r²SCAN-D4/SMD//B3LYP-D4 run on aqueous Si-Ge scission with HF as the etching species (SiH(SiH3)2-GeH3 cluster for SiGe), microsolvated by 3 extra waters, 1 mol/L etchant, associative route (remark: this method missed its lab check; no saddle was found, so a constrained structure stands in for it; in ωB97M-V/SMD it lies below a neighboring minimum, so is no barrier from that side) finished: Gibbs energy of the Si–Ge cleavage transition state (TS2) at 25 °C measured from the reactants at infinite separation = 104.1 kJ/mol
LC-ωPBE-D3(BJ)/SMD//B3LYP-D4 run on aqueous cleavage of the Ti-N bond of Ti(OOH)(OH)2-NHTi(OH)3 (a cluster model of titanium nitride in peroxide) by H3PO4, 3 additional explicit H₂O, etchant at 1 mol L⁻¹, path starting with binding of the new group at the metal center (remark: this method missed its lab check; in ωB97M-V/SMD it lies below a neighboring minimum, so is no barrier from that side; includes the metal's uptake of water; the metal may hold too few waters; forms with a further bridge, which can be much lower, were left out) finished: Gibbs free energy change from the isolated reactants to the second transition state (hydrogen transfer) at 25 °C = 8.1 kJ/mol
LC-ωPBE-D3(BJ)/SMD//B3LYP-D4 run on aqueous cleavage of the Ti-N bond of Ti(NH2)3-NHTi(NH2)3 (a cluster model of a nitrogen-rich nitride of Ti) by F⁻, 3 additional explicit H₂O, etchant at 1 mol L⁻¹, path starting with binding of the new group at the metal center (remark: this method missed its lab check; no saddle was found, so a constrained structure stands in for it; includes the metal's uptake of water; the metal may hold too few waters; forms with a further bridge, which can be much lower, were left out) finished: Gibbs energy of the Ti–N cleavage transition state (TS2) at 25 °C measured from the reactants at infinite separation = -282.6 kJ/mol
r²SCAN-D4/SMD//B3LYP-D4 run on aqueous-phase gallium–arsenic bond oxidation of Ga(OH)2(H2O)-AsH2 (a model cluster for GaAs) with H2O2 as the oxidizing agent and H3O⁺ present, microsolvated by 3 additional waters, 1 M etchant with its components preassociated, oxidation via a stepwise route (remark: this method missed its lab check; in ωB97M-V/SMD it lies below a neighboring minimum, so is no barrier from that side; includes the metal's uptake of water; the metal may hold too few waters) finished: ΔG‡ of TS2 (2 H transfers) measured from the separated reactants at 25 °C = -295.3 kJ/mol
r²SCAN-D4/SMD//B3LYP-D4 run on the aqueous cleavage of the Si-O bond of Si(OH)3-OSiH3 (a cluster model of SiO2) by acetic acid, 3 further explicit waters, etchant at 1 mol/L, associative path (remark: this method missed its lab check; in ωB97M-V/SMD it lies below a neighboring minimum, so is no barrier from that side) finished: free energy of the second transition state (Si–O bond breaking and hydrogen transfer) with respect to the isolated reactants at 25 °C = 73.5 kJ/mol
PBE0-D3(BJ)/SMD//B3LYP-D4 run on the aqueous cleavage of the Si-Cl bond of SiH(SiH3)2-Cl (a cluster model of silicon after a halogen's etch) by F⁻, 3 further explicit waters, etchant at 1 mol/L, associative path (remark: this method missed its lab check; no saddle was found, so a constrained structure stands in for it) finished: Gibbs energy of the Si–Cl cleavage transition state (TS2) at 25 °C measured from the reactants at infinite separation = 8.9 kJ/mol
PBE0-D3(BJ)/SMD//B3LYP-D4 run on acid hydrolysis of the Ga–As bond in the GaAs cluster model Ga(OH)2(H2O)-AsH2 by aqueous H3O⁺, 1 further explicit water, etchant at 1 mol/L, hydrolysis (remark: this method missed its lab check; the vibrations don't confirm a saddle; includes the metal's uptake of water; the metal may hold too few waters; with so few waters the separated reactants lie too high, so the etchant seems too reactive) finished: Gibbs energy of the Ga–As cleavage transition state (TS2) at 25 °C measured from the reactants at infinite separation = 14.4 kJ/mol
PBE0-D3(BJ)/SMD//B3LYP-D4 run on the aqueous cleavage of the Si-O bond of Si(OH)3-OSi(OH)F2 (a cluster model of SiO2) by HF with H3O⁺, 3 further explicit waters, etchant at 1 mol/L, its parts already together, associative path (remark: this method missed its lab check; in ωB97M-V/SMD it lies below a neighboring minimum, so is no barrier from that side) finished: Gibbs free energy change from the isolated reactants to the second transition state (hydrogen transfer) at 25 °C = 26.5 kJ/mol
LC-ωPBE-D3(BJ)/SMD//B3LYP-D4 run on HF-promoted aqueous-phase hydrolysis of the Si-Ge linkage in the Si(GeH3)(OH)2-GeH3 cluster representing SiGe, 3 more waters included explicitly, 1 mol dm⁻³ etchant, proceeds directly with no adduct (remark: this method missed its lab check; in ωB97M-V/SMD it lies below a neighboring minimum, so is no barrier from that side) finished: ΔG‡ of TS2 (2 H transfers) measured from the separated reactants at 25 °C = 82.0 kJ/mol
PBE0-D3(BJ)/SMD//B3LYP-D4 run on aqueous cleavage of the In-O bond of In(OH)2(H2O)-OSn(OH)3 (a cluster model of an oxide of In, Ga, Zn or Sn, such as IGZO or ITO) by oxalic acid, 3 additional explicit H₂O, etchant at 1 mol L⁻¹, path starting with binding of the new group at the metal center (remark: this method missed its lab check; no saddle was found, so a constrained structure stands in for it; includes the metal's uptake of water; the metal may hold too few waters; forms with a further bridge, which can be much lower, were left out) finished: free energy of the second transition state (formation of the In–O bond) relative to the isolated reactants at 25 °C = -14.3 kJ/mol
LC-ωPBE-D3(BJ)/SMD//B3LYP-D4 run on aqueous cleavage of the Hf-N bond of Hf(NH2)3-NHHf(NH2)3 (a cluster model of a nitrogen-rich nitride of Hf) by HCl, 1 M pre-complexed etchant, +3 explicit H2O, new metal-ligand bond forms first (remark: this method missed its lab check; no saddle was found, so a constrained structure stands in for it; includes the metal's uptake of water; the metal may hold too few waters; forms with a further bridge, which can be much lower, were left out) finished: Gibbs energy of the Hf–N cleavage transition state (TS2) at 25 °C measured from the reactants at infinite separation = -413.9 kJ/mol
ωB97M-V/SMD//B3LYP-D4 run on Si–O hydrolysis (cluster: Si(OH)2F-OSi(OH)3, model for: SiO2, reagent and solvent: water), +3 explicit H2O, pure H2O, associative (remark: this method missed its lab check; in ωB97M-V/SMD it lies below a neighboring minimum, so is no barrier from that side) finished: Gibbs free energy change from the isolated reactants to the second transition state (hydrogen transfer) at 25 °C = 41.7 kJ/mol, Gibbs free energy change at 25 °C from the isolated reactants to the third transition state (transfer of hydrogen) = 48.1 kJ/mol
ωB97M-V/SMD//B3LYP-D4 run on Ge–Si hydrolysis (cluster: GeH2(OH)-SiH3, model for: SiGe, reagent and solvent: water), 3 additional explicit water molecules, pure water, direct pathway without an adduct (remark: this method missed its lab check; in ωB97M-V/SMD it lies below a neighboring minimum, so is no barrier from that side) finished: ΔG‡ of TS2 (2 H transfers) measured from the separated reactants at 25 °C = 148.6 kJ/mol
LC-ωPBE-D3(BJ)/SMD//B3LYP-D4 run on aqueous Si-N scission with HF as the etching species (Si(CH3)2(NH2)-NHSiH3 cluster for SiCN), microsolvated by 3 extra waters, 1 mol/L etchant, associative route (remark: this method missed its lab check; in ωB97M-V/SMD it lies below a neighboring minimum, so is no barrier from that side) finished: Gibbs free energy change from the isolated reactants to the second transition state (hydrogen transfer) at 25 °C = 20.5 kJ/mol
PBE0-D3(BJ)/SMD//B3LYP-D4 run on Si–O scission by 2 HF(aq) in the Si(OSiH3)(OH)2-OSiH3 cluster representing SiO2, associative reaction path, 1 M etchant as a preformed complex, 3 added explicit waters (remark: this method missed its lab check; in ωB97M-V/SMD it lies below a neighboring minimum, so is no barrier from that side) finished: Gibbs free energy change from the isolated reactants to the second transition state (hydrogen transfer) at 25 °C = 43.5 kJ/mol
ωB97M-V/C-PCM//B3LYP-D4 run on H3PO4-assisted hydrolysis of the Si–N bond in the silicon nitride cluster model Si(OH)3-NHSi(OH)3 in aqueous solution, microsolvated by 3 extra waters, 1 mol/L etchant, associative route (remark: this method missed its lab check; a structure keeps a stray imaginary mode) finished: free energy of the second transition state (Si–N bond breaking and hydrogen transfer) with respect to the isolated reactants at 25 °C = 41.2 kJ/mol
ωB97M-V/C-PCM//B3LYP-D4 run on the aqueous cleavage of the Si-Si bond of SiF2-Si on an edge of a ten-atom cage cut from silicon and capped with H, as on a (100) face (a cluster model of silicon) by HF2⁻, 3 further explicit waters, etchant at 1 mol/L, associative path (remark: this method missed its lab check; no saddle was found, so a constrained structure stands in for it) finished: ΔG_TS2 (Si-Si breaking, T = 25 °C, relative to the free reactants) = 38.8 kJ/mol
ωB97M-V/C-PCM//B3LYP-D4 run on the aqueous cleavage of the Si-N bond of Si(OH)2-NH in the ring Si(OH)2NH(SiH2NH)2 (a cluster model of silicon nitride) by acid hydrolysis with H3O⁺, 3 further explicit waters, etchant at 1 mol/L, associative path (remark: this method missed its lab check; in ωB97M-V/SMD it lies below a neighboring minimum, so is no barrier from that side) finished: ΔG‡ of TS2 (2 H transfers) measured from the separated reactants at 25 °C = 38.8 kJ/mol, ΔG‡ for Si-N bond cleavage via TS3 measured from the separated reactants at 25 °C = 44.3 kJ/mol
PBE0-D3(BJ)/SMD//B3LYP-D4 run on Ga–As hydrolysis (cluster: Ga(OH)2(H2O)-AsH2, model for: GaAs, reagent and solvent: water), extra explicit H2O: 6, medium: pure water, reaction: hydrolysis (remark: this method missed its lab check; in ωB97M-V/SMD it lies below a neighboring minimum, so is no barrier from that side; includes the metal's uptake of water; the metal may hold too few waters) finished: Gibbs energy of the Ga–As cleavage transition state (TS2) at 25 °C measured from the reactants at infinite separation = 7.0 kJ/mol
PBE0-D3(BJ)/SMD//B3LYP-D4 run on H3PO4-promoted aqueous Ge-Ge hydrolysis in germanium modeled as the GeH2(GeH3)-GeH3 cluster, 3 more waters included explicitly, 1 mol dm⁻³ etchant, proceeds directly with no adduct (remark: this method missed its lab check; in ωB97M-V/SMD it lies below a neighboring minimum, so is no barrier from that side) finished: Gibbs free energy change from the isolated reactants to the second transition state (hydrogen transfer) at 25 °C = 153.1 kJ/mol
PBE0-D3(BJ)/SMD//B3LYP-D4 run on Ga–P hydrolysis (cluster: Ga(OH)2(H2O)-PH2, model for: GaP, reagent and solvent: water), extra explicit H2O: 2, medium: pure water, reaction: hydrolysis (remark: this method missed its lab check; in ωB97M-V/SMD it lies below a neighboring minimum, so is no barrier from that side; includes the metal's uptake of water; the metal may hold too few waters) finished: Gibbs energy of the Ga–P cleavage transition state (TS2) at 25 °C measured from the reactants at infinite separation = 14.6 kJ/mol
PBE0-D3(BJ)/SMD//B3LYP-D4 run on the aqueous cleavage of the Si-O bond of Si(OH)2F-OSiH3 (a cluster model of SiO2) by HF with H3O⁺, 3 further explicit waters, etchant at 1 mol/L, its parts already together, associative path (remark: this method missed its lab check; in ωB97M-V/SMD it lies below a neighboring minimum, so is no barrier from that side) finished: Gibbs free energy change from the isolated reactants to the second transition state (hydrogen transfer) at 25 °C = 31.7 kJ/mol
ωB97M-V/C-PCM//B3LYP-D4 run on aqueous cleavage of the Si-H bond of Si(SiH3)3-H (a cluster model of silicon) by OH⁻ with N(CH3)4⁺, associative reaction path, 1 M etchant as a preformed complex, 3 added explicit waters (remark: this method missed its lab check; in ωB97M-V/SMD it lies below a neighboring minimum, so is no barrier from that side) finished: Gibbs energy of the Si–H cleavage transition state (TS2) at 25 °C measured from the reactants at infinite separation = 63.2 kJ/mol
ωB97M-V/C-PCM//B3LYP-D4 run on aqueous reaction of HF with Si(NH2)(OH)2–N(SiH3)2 (a molecular model of silicon nitride) to cleave the Si–N linkage, microsolvated by 3 extra waters, 1 mol/L etchant, associative route (remark: this method missed its lab check; in ωB97M-V/SMD it lies below a neighboring minimum, so is no barrier from that side) finished: Gibbs free energy change from the isolated reactants to the second transition state (hydrogen transfer) at 25 °C = 40.1 kJ/mol, Gibbs free energy of TS3 (2 H transfers) relative to the separated reactants at 25 °C = 43.5 kJ/mol
LC-ωPBE-D3(BJ)/SMD//B3LYP-D4 run on acid hydrolysis of the Ga–P bond in the GaP cluster model Ga(OH)2(H2O)-PH2 by aqueous H3O⁺, extra explicit H2O: 3, etchant: 1 mol/L, reaction type: hydrolysis (remark: this method missed its lab check; in ωB97M-V/SMD it lies below a neighboring minimum, so is no barrier from that side; includes the metal's uptake of water; the metal may hold too few waters) finished: Gibbs energy of the Ga–P cleavage transition state (TS2) at 25 °C measured from the reactants at infinite separation = -2.3 kJ/mol
LC-ωPBE-D3(BJ)/SMD//B3LYP-D4 run on Si–O bond cleavage in Si(OH)3-OZr(OH)3 (zirconium silicate cluster model) by OH⁻ in aqueous solution, microsolvated by 3 extra waters, 1 mol/L etchant, associative route (remark: this method missed its lab check; in ωB97M-V/SMD it lies below a neighboring minimum, so is no barrier from that side; includes the metal's uptake of water; the metal may hold too few waters; forms with a further bridge, which can be much lower, were left out) finished: Gibbs free energy change from the isolated reactants to the second transition state (hydrogen transfer) at 25 °C = -0.2 kJ/mol
ωB97M-V/C-PCM//B3LYP-D4 run on the aqueous cleavage of the Si-C bond of Si(CH2SiH3)2(OH)-CH2SiH3 (a cluster model of SiC or SiCO) by HF, 3 further explicit waters, etchant at 1 mol/L, dissociative path (remark: this method missed its lab check; no saddle was found, so a constrained structure stands in for it; in ωB97M-V/SMD it lies below a neighboring minimum, so is no barrier from that side) finished: relative free energy of TS2 at 25 °C (Si-C cleavage and H transfer, separated reactants taken as zero) = 140.8 kJ/mol
ωB97M-V/C-PCM//B3LYP-D4 run on HF2⁻ attack on a SiH(GeH3)2-GeH3 cluster representing SiGe with Si–Ge bond rupture in aqueous medium, microsolvated by 3 extra waters, 1 mol/L etchant, associative route (remark: this method missed its lab check; no saddle was found, so a constrained structure stands in for it) finished: Gibbs energy of the Si–Ge cleavage transition state (TS2) at 25 °C measured from the reactants at infinite separation = 88.3 kJ/mol
ωB97M-V/SMD//B3LYP-D4 run on aqueous-phase silicon–oxygen bond scission by H3PO4 in silicon oxynitride modeled as the Si(NH2)(OH)2-OSiH3 cluster, microsolvated by 3 extra waters, 1 mol/L etchant, associative route (remark: this method missed its lab check; in ωB97M-V/SMD it lies below a neighboring minimum, so is no barrier from that side) finished: Gibbs free energy change from the isolated reactants to the second transition state (hydrogen transfer) at 25 °C = 20.5 kJ/mol
r²SCAN-D4/SMD//B3LYP-D4 run on HF2⁻ attack on a SiH2(GeH3)-GeH3 cluster representing SiGe with Si–Ge bond rupture in aqueous medium, microsolvated by 3 extra waters, 1 mol/L etchant, associative route (remark: this method missed its lab check; no saddle was found, so a constrained structure stands in for it) finished: Gibbs energy of the Si–Ge cleavage transition state (TS2) at 25 °C measured from the reactants at infinite separation = 78.6 kJ/mol
DLPNO-CCSD(T)/CBS//B3LYP-D4 plus ωB97M-V/SMD solvation run on aqueous cleavage of the Si-Si bond of SiH(OSiH3)(SiH3)-SiH3 (a cluster model of silicon's native oxide) by water, +3 explicit H2O, pure H2O, associative (remark: this method missed its lab check; in ωB97M-V/SMD it lies below a neighboring minimum, so is no barrier from that side) finished: Gibbs free energy change from the isolated reactants to the second transition state (hydrogen transfer) at 25 °C = 97.7 kJ/mol
ωB97M-V/C-PCM//B3LYP-D4 run on Ge–H oxidation reaction of Ge(OH)3-H with the HO2⁻ ion in aqueous solution, multistep oxidation in 1 M etchant with 3 extra explicit solvent waters (remark: this method missed its lab check; probably too high, as this functional overestimates saddles with a long O-O bond) finished: ΔG(TS2) vs. separated reactants (H–O forming, Ge–H and O–O breaking, 25 °C) = 79.8 kJ/mol